{"compound": "surface reaction CH3C(CH)CH2* → CH3CCH2* + CH* on η2 CuAl(001) (Al/Cu termination, b < c < a setting)", "method": "harmonic transition-state theory on RPBE//rev-vdW-DF2", "decadic logarithm of the forward rate coefficient in s⁻¹ at 200 °C": -13.6, "decadic logarithm of the forward rate coefficient in s⁻¹ at 300 °C": -9.0, "decadic logarithm of the forward rate coefficient in s⁻¹ at 400 °C": -5.8, "log10 of the reverse reaction rate per site in s⁻¹ at unit coverages and 300 °C": -1.8}
{"compound": "gas-phase ion-pair formation e⁻ + La(NH2)(NMe2)2 → La(NH2)(NMe2)⁺ + NMe2⁻ + e⁻", "method": "CCSD(T)//ωB97X-D3(BJ)", "remark": "not checked against measurements", "thermochemical reaction threshold ΔE(0 K) [eV]": 7.70}
{"compound": "TaN", "space_group": "P-6m2", "system": "free-standing 0.72 nm thick (0001) film, 5 atomic layers, both faces Ta-terminated, with 6.7 H atoms/nm² adsorbed in an ordered layer on the top face, 300 K, current along [1-100]", "method": "r2SCAN", "remark": "not checked against measurements; magnetic here, unlike the bulk, perhaps spuriously; functionals differ widely on its moments; not relaxed again in its lowest spin state; another spin state competes", "Sharvin conductance per unit width [G₀/nm]": 4.06, "ballistic conductance normalised to cross-sectional area [×10¹⁵ S/m²]": 0.435, "conductance per unit cross section relative to bulk in the ballistic limit": 12.2, "electrical conductivity normalized to the bulk value for the same constant relaxation time": 10.9, "percentage of ballistic conductance carried by majority-spin electrons [%]": 29, "ballistic conductance normalized to the clean-film value in the same crystallographic direction": 0.683}
{"compound": "cyclo[C(CH2)CCCHCH(O)] adsorbed on Ir(100)", "method": "r²SCAN+rVV10//rev-vdW-DF2", "remark": "the same calculation in rev-vdW-DF2 missed its lab check", "formation energy (gas-phase references: CH4, H2O, H2) [eV]": 7.07}
{"compound": "bare Cu(111)", "system": "C atom (in C5H5Co; bonded to H, 2 C and Co; one of 5 alike) of the adsorbed product of the step Co(C5H5)(CO)* → Co(C5H5)* + CO* (earlier: CoCp(CO)2 dissociates at its bond to CO), coverage 1.14 per nm²", "method": "r²SCAN ΔSCF on r²SCAN+rVV10 geometries", "remark": "not checked against measurements; may be in another magnetic state; the product may have lower forms", "core-level C 1s binding-energy shift (relative to C bonded to H, 2 C and Co in gaseous CoCp(CO)2, after adding the adsorbate-free surface's work function) [eV]": -2.07, "initial-state part of the C 1s shift (relative to C bonded to H, 2 C and Co in gaseous CoCp(CO)2, after adding the adsorbate-free surface's work function) [eV]": 0.31, "final-state (screening) part of the C 1s shift (relative to C bonded to H, 2 C and Co in gaseous CoCp(CO)2, after adding the adsorbate-free surface's work function) [eV]": -2.38}
{"compound": "AlN(10-10) fully covered with Al–OH and N–H groups (one adsorbate per top-layer Al or N)", "system": "band of the bend of OH bonded to Al and Mo (mixed with the bend of NH bonded to three Al; one mode per cell) at the reacting site after the step O-H* + MoO2Cl2 → O-MoO2Cl* + HCl, supercell cross-section 0.9 nm²", "method": "rev-vdW-DF2", "remark": "not checked against measurements; the product may have lower forms", "integrated IR absorption intensity per cell, polarised along the surface normal [km/mol]": 29}
{"compound": "a 6-atom Rh cluster on hydroxylated monoclinic HfO2(-111), with 2.3 terminal OH and 2.3 bridging OH per nm²", "system": "lowest form found, unreacted with the surface", "method": "rev-vdW-DF2", "remark": "the same calculation in r2SCAN+rVV10 missed its lab check", "formation energy per atom relative to the bulk metal [eV]": 2.05, "Eb = (E_slab + n E_atom − E_cluster/slab)/n [eV]": 4.06}
{"compound": "Sn-for-Zr substitution in amorphous Zr41Si11N48", "system": "avg. over sites", "method": "r2SCAN", "remark": "not checked against measurements; a learned potential made the glass; some hops differ from the host atom's; sites were chosen for an easy hop of the host's atom", "binding energy with an adjacent zirconium vacancy, positive when binding is favorable [eV]": 0.18}
{"compound": "CH2CH(O)CCH* + O* -> CHCCH(CH)O* + OH* on Rh (100)", "method": "r²SCAN+rVV10//rev-vdW-DF2", "remark": "the same calculation in rev-vdW-DF2 missed its lab check", "reaction barrier referenced to the separately adsorbed reactants [eV]": 1.15}
{"compound": "AlF adsorbed on Al-terminated D023-ZrAl3(110)", "method": "detailed balance with unit sticking on rev-vdW-DF2", "remark": "this method missed its lab check on binding energies", "log10 of the thermal desorption rate constant k_des in s⁻¹ at 200 °C": -1.4, "log10 of the thermal desorption rate constant k_des in s⁻¹ at 300 °C": 1.5, "log10 of the thermal desorption rate constant k_des in s⁻¹ at 400 °C": 3.5}
{"compound": "Fe-substituted AlN in the zinc blende structure, with a Fe cation site fraction of 4.17%", "system": "cell and ions relaxed to zero stress, single Al46Fe2N48 SQS cell", "method": "PBEsol", "remark": "the same calculation in HSE06 missed its lab check", "computed bandgap energy (counting any defect levels) [eV]": 1.22}
{"compound": "the reaction SiHCl* → SiH* + Cl* on Si/Ti-terminated Ti5Si3(0001)", "method": "harmonic transition-state theory on RPBE//rev-vdW-DF2", "remark": "the program warned about an electronic state; no saddle, and the path may rise further", "decadic logarithm of the forward rate coefficient in s⁻¹ at 200 °C": 11.4, "decadic logarithm of the forward rate coefficient in s⁻¹ at 300 °C": 11.7, "decadic logarithm of the forward rate coefficient in s⁻¹ at 400 °C": 11.9, "log10 of the reverse reaction rate per site in s⁻¹ at unit coverages and 300 °C": 3.8}
{"compound": "Cl-transfer step from adsorbed Zn(C2H5)Cl to the Co(0001) surface, Zn(C2H5)Cl* → Zn(C2H5)* + Cl*", "method": "harmonic transition-state theory on r²SCAN+rVV10//rev-vdW-DF2", "remark": "the same calculation in rev-vdW-DF2 missed its lab check on barriers; no saddle, as the path falls straight to the products; a reactant or product has no intact minimum", "log10 of the reverse reaction rate per site in s⁻¹ at unit coverages and 300 °C": 2.9}
{"compound": "InF3(01-12)", "system": "ligand transfer F* + HI → I* + HF, which hands I to a top In atom (originally bonded to 6 F), 1.17 nm^2 surface supercell", "method": "RPBE//r²SCAN+rVV10", "remark": "r2SCAN+rVV10 missed its lab check on barriers; a more strongly bound state lies off this path", "overall energy barrier, desorption included (largest energy rise from any state to any later state) [eV]": 0.28}
{"compound": "Al2O3 on cation-terminated In0.5Ga0.5As(001)", "system": "Ga atom (bonded to 2 O at 1.83 to 1.92 Å and 2 As at 2.46 to 2.53 Å; bonded to the added O; 0.6 Å into the In0.5Ga0.5As from the interface) at a Ga dangling bond (backed by two As and one O) with added OH (charge 0; 0.2 Å into the amorphous Al2O3 from the interface) in a stack", "method": "HSE06 ΔSCF", "remark": "atoms' shifts narrowly missed their lab check; one small model of the interface; the alloy is an ordered stand-in", "Ga 2p core-level shift relative to the mean binding energy inside defect-free In0.5Ga0.5As [eV]": 0.09}
{"compound": "amorphous Ga2O3", "system": "Ga atom (bonded to 5 O at 1.81 to 2.14 Å), defect-free, quenched sample 8", "method": "r²SCAN with semicore states", "remark": "such values missed their lab check; a learned potential made the glass", "⁷¹Ga NMR quadrupolar coupling parameter C_Q [MHz]": 22.9}